Simulation summary

hexagonal ordered Ba0.5Sr0.5 (P63/mmc) was studied in r2SCAN+D3(BJ)-ATM, where its average DOS within approximately ±0.4 eV of the Fermi level equals 1.457 states/eV per atom.